Calculated properties

gaseous IrCp(CO)(py), name: carbonyl(cyclopentadienyl)(pyridine)iridium / ωB97M-V//ωB97X-D3(BJ) (remark: not checked against measurements) / vertical ionization energy 6.00 eV / adiabatic ionization energy 5.82 eV / vertical electron affinity 0.13 eV / adiabatic electron affinity 0.48 eV / anion vertical detachment energy 0.57 eV
H⁻ production by DEA to gas-phase CF3CH2 with CF3CH as the neutral fragment, parent molecule: 2,2,2-trifluoroethyl radical / CCSD(T)//ωB97X-D3(BJ) (remark: not checked against measurements) / thermochemical threshold energy at 0 K 4.06 eV
Co_ad on free-standing ML phosphorene / HSE06 / highest stable charge 1 e / lowest stable charge 0.00 e
otherwise clean Ge(001)-2×1, strained by −3.0% in its plane, reaction Cl* + H* → HCl(g) (recombinative desorption) at neighbouring atoms of two dimers in one row (Ge-Cl and Ge-H), 2.41 nm² cell / r²SCAN+rVV10 / Cl-H distance at the transition state (a bond that the reaction forms) 1.43 Å / Ge-H distance at the transition state (a bond that the reaction breaks) 2.05 Å / Ge-Cl distance at the transition state (a bond that the reaction breaks) 2.60 Å / lower bound on the transition state's imaginary frequency 63 cm-1
gaseous WCl5(OiPr), name: pentachloro(isopropoxo)tungsten / PBE0-D3(BJ)//ωB97X-D3(BJ) (remark: not checked against measurements) / vertical ionization energy 10.19 eV / vertical electron affinity 3.35 eV / adiabatic electron affinity 3.59 eV / anion vertical detachment energy 3.77 eV
Ru self-diffusion along the Σ13 (31-40)[0001] symmetric tilt grain boundary in hcp Ru / RPBE (remark: the same calculation in r2SCAN missed its lab check; may depend on the cell's width) / activation energy in the easiest direction minus the bulk's -2.55 eV
InGaZnO4 with an amorphous structure, O atom (bonded to 4 Zn; 2.74 Å from the defect) at interstitial H (charge -1; as H on metal; nearest metals Zn at 1.6 Å, Zn at 1.7 Å, Zn at 3.0 Å, Ga at 3.1 Å and Zn at 3.2 Å) / r²SCAN (remark: such values missed their lab check; a learned potential made the glass; usually not the lowest form at this charge) / quadrupole coupling C_Q of ¹⁷O -1.97 MHz / field-gradient asymmetry η 0.35
breaking of the Si-Ge bond in a cluster model of SiGe, SiHF2-GeH3, on reaction with HF in the aqueous phase, associative pathway, 3 additional explicit waters, etchant concentration 1 mol/L / r²SCAN-D4/SMD//B3LYP-D4 (remark: this method missed its lab check; the change with temperature is unreliable; ωB97M-V's barriers for Ge and SiGe are far above those from measured etch rates) / log10 of the Eyring rate per bond in s⁻¹ (80 °C, 1 mol/L of etchant) 3.2
ScAl7N8 (Cm), Si on Al's site, an ordered alloy, on the 4b site with 4 N neighbours at a mean 1.89 Å / r²SCAN (remark: this charge state isn't settled) / distance from the Si atom to its nearest neighbour, N (charge 0) 1.78 Å / displacement of the Si atom from the lattice site (charge 0) 0.17 Å
hydroxylated α-cristobalite SiO2(101) with 4.9 single silanols per nm², reaction O-HfCl3* + Me2NNH2 → O-HfCl2(NHNMe2)* + HCl (co-reactant's ligand exchange; following O-H* + HfCl4 → O-HfCl3* + HCl; the grafted Hf is bonded to one O and one OH of the surface), A = 1.63 nm² per surface cell / transition-state theory on rev-vdW-DF2//r²SCAN+rVV10 (remark: r2SCAN+rVV10 missed its lab check on barriers; a barrierless path may exist; a lower path may exist; the products lie above the transition state; the saddle may be that of another motion) / log10 of the rate of crossing the barrier in s⁻¹ (from the gas at 1 Torr, per free site, 100 °C) 2.8 / log10 of the rate of crossing the barrier in s⁻¹ (from the gas at 1 Torr, per free site, 200 °C) 2.5 / log10 of the rate of crossing the barrier in s⁻¹ (from the gas at 1 Torr, per free site, 300 °C) 2.3 / log10 of the rate of crossing the barrier in s⁻¹ (from the gas at 1 Torr, per free site, 400 °C) 2.2 / log10 of the rate constant of crossing the barrier in s⁻¹ (from the adsorbed state, 100 °C) 3.0 / log10 of the rate constant of crossing the barrier in s⁻¹ (from the adsorbed state, 200 °C) 5.4
amorphous In-Ga-Zn oxide (In:Ga:Zn = 4:1:1), O atom (bonded to 2 In and 2 Ga; 3.40 Å from the defect) at interstitial H (charge +1; as a hydroxyl; nearest metals In at 2.7 Å, Ga at 2.7 Å, In at 2.7 Å, In at 2.8 Å and In at 2.9 Å) / r²SCAN (remark: not checked against measurements; a learned potential made the glass; without the cell's charged background, about 0.2 eV higher per unit of positive charge; with the core hole its sign may differ) / initial-state O 1s binding-energy shift (relative to its element's mean in the defect-free film) -0.05 eV / initial-state O 1s binding-energy shift (relative to the same atom without the defect) 0.06 eV
a-InGaZnO (In:Ga:Zn = 2:1:1), Zn atom (bonded to 4 O; 3.62 Å from the defect) at an O vacancy holding two H (charge +2; as one H on metal and a hydroxyl; the missing O was bonded to 1 In, 1 Ga and 1 Zn; nearest metals Ga at 1.8 Å, Zn at 2.1 Å, In at 2.1 Å, Ga at 3.0 Å and Zn at 3.6 Å) / HSE06 on r²SCAN geometries (remark: such values missed their lab check; a learned potential made the glass; includes a lasting rearrangement of the glass) / quadrupole coupling C_Q of ⁶⁷Zn -37.3 MHz
the gas-phase dissociation IrCl(CO)2⁺ → Ir(CO)2⁺ + Cl / ωB97M-V//ωB97X-D3(BJ) (remark: not checked against measurements; a ground state's spin is unsure) / dissociation energy at 0 K 3.00 eV
amorphous In-Ga-Zn oxide (In:Ga:Zn = 1:3:2), Zn atom (bonded to 4 O at 1.90 to 2.07 Å), defect-free, quenched sample 2 / r²SCAN with semicore states (remark: such values missed their lab check; a learned potential made the glass) / quadrupole coupling C_Q of ⁶⁷Zn -22.7 MHz
gas-phase reaction AlMeCl2(OH2) → AlMeCl2 + H2O / ωB97M(2)//PBE0-D3(BJ) (remark: this method missed its lab check) / bond dissociation enthalpy at 298 K 96.5 kJ/mol
added hydrogen atom in amorphous Ti37Al27C36, ensemble average over cells, strongest binding site half occupied when equilibrated with ideal H2 gas / r²SCAN (remark: not checked against measurements; a learned potential made the glass) / log10 of the gas pressure in bar (25 °C) -8.9 / log10 of the gas pressure in bar (100 °C) -5.7 / log10 of the gas pressure in bar (400 °C) -0.1
clean Mo(110) surface versus an a-HfO2 surface with 6.7 OH groups per nm², initial uptake of Mo(C6H6)2 with no inhibitor, precursor partial pressure 10 Pa / transition-state theory on r²SCAN+rVV10 (no better than guessing on published processes) (remark: this method missed its lab check on sticking probabilities; first steps on ideal surfaces, not a film's selectivity; one patch of a glass that a learned potential made; the limits are for a further step that takes 1 s or no time; this approach missed its lab check on selectivity; uptake on HfO2 is rough; uptake on Mo(110) may be too high) / lower limit of log10 of the uptake rate on Mo(110) over that on HfO2 (150 °C) 0.0 / upper limit of log10 of the uptake rate on Mo(110) over that on HfO2 (150 °C) 10.9
clean (110) surface of molybdenum, reaction Mo(NtBu)2(NMe2)2 → Mo(NtBu)2(NMe2)* + NMe2* (Mo(NtBu)2(NMe2)2 = bis(tert-butylimido)bis(dimethylamido)molybdenum) at a full inhibitor layer of acetylacetone (enol) (bound by Hacac → C5H7O2* + ½ H2; 3.3 per nm²), surface cell area 1.54 nm², p = 10 Pa / transition-state theory on rev-vdW-DF2//r²SCAN+rVV10 (remark: not checked against measurements; from a constrained structure, not a true saddle; the final products' energy is unknown; with estimated vibrations) / log10 of the net rate per site in s⁻¹, ignoring competing reactions (150 °C) -65.8 / log10 of the net rate per site in s⁻¹, ignoring competing reactions (250 °C) -54.6 / log10 of the net rate per site in s⁻¹, ignoring competing reactions (350 °C) -47.0
amorphous-phase Si3N4, reaction Si-N + H2 → Si-H + H-N of one molecule with one Si-N bond, one typical bond, r = 1.74 Å, θ(Si–N–Si) = 109°/130° to it, nearest neighbors of attacked Si: 4 N, of leaving N: 3 Si / r²SCAN on r²SCAN+rVV10 geometries (remark: not checked against measurements; a learned potential made the glass) / energy of the molecule beside the bond before it reacts (relative to the free gas and the empty glass) 0.81 eV
CH3O adsorbed on Al-terminated RuAl(100) / r²SCAN+rVV10//rev-vdW-DF2 (remark: the same calculation in rev-vdW-DF2 missed its lab check) / formation energy (against CH4(g), H2O(g) and H2(g)) -0.19 eV
the gas-phase silylation Ir(EtCp)(cod) + SiH4 → Ir(SiH3)(cod) + EtCpH, EtCpH: 1-ethylcyclopentadiene, cod: 1,5-cyclooctadiene / ωB97M-V//ωB97X-D3(BJ) / Eckart tunneling factor at the highest transition state (100 °C) 1 / Eckart tunneling factor at the highest transition state (200 °C) 1 / Eckart tunneling factor at the highest transition state (300 °C) 1 / Eckart tunneling factor at the highest transition state (400 °C) 1
Ni adatom on Ni/Si-terminated fluorite NiSi2(110), ideal bulk termination / r²SCAN (remark: this method missed its lab check on pure metals' adatoms; this ideal face wouldn't be stable in equilibrium) / migration barrier (along [-110]) 1.21 eV
WC (P-6m2), H trapped at a vacancy of C, H next to 6 W and 8 C / RPBE on rescaled r²SCAN geometries (remark: not checked against measurements) / binding energy of interstitial H to the vacancy (positive if they attract, without zero-point energy) 0.29 eV / binding energy of interstitial H to the vacancy (positive if they attract, with zero-point energy from r2SCAN) 0.46 eV
pair of neutral Ar and Rh atoms in vacuum, ΔE = E_pair − ΣE_atom, lowest electronic state identified / scalar-relativistic r²SCAN (remark: not checked against measurements) / interaction energy (0.25 Å apart) 8604.3 eV / interaction energy (0.3 Å apart) 5720.2 eV / interaction energy (0.35 Å apart) 3950.8 eV / interaction energy (0.4 Å apart) 2745.1 eV / interaction energy (0.45 Å apart) 1969.5 eV / interaction energy (0.5 Å apart) 1452.6 eV